Within r2SCAN, Nb diffusion in the Mo bulk (remark: this method missed its lab check) is found to have a Nb_Mo–V_Mo pair migration barrier of 1.39 eV.